H<sub>3</sub>O⁺-assisted Ge–O bond scission of Ge(OH)<sub>3</sub>-OH by aqueous HF, 1 M pre-complexed etchant, +3 explicit H2O, associative route / r²SCAN-D4/SMD//B3LYP-D4 (remark: this method missed its lab check) / reactant-complex free energy at 25 °C, referenced to the free reactants 19.9 kJ/mol / ΔG at 25 °C from the separated reactants to the first transition state (Ge–F bond formation with hydrogen transfer) 29.4 kJ/mol / ΔG for forming the first intermediate, an adduct, from the separate reactants at 25 °C 20.4 kJ/mol / Gibbs free energy of the second intermediate (adduct) relative to the separated reactants at 25 °C 4.8 kJ/mol / Int3 adduct free energy vs. free reactants (25 °C) -2.1 kJ/mol / Gibbs free energy change from the isolated reactants to transition state 3 (germanium–oxygen bond scission) at 25 °C 16.2 kJ/mol
gaseous BBr3(NCMe), name: (acetonitrile)tribromoboron / ωB97M-V//ωB97X-D3(BJ) / weight of Br-centered 4p orbitals in the vertical-ionization hole orbital 100 % / rms radius of the orbital vacated by ionization without geometry relaxation 2.3 angstrom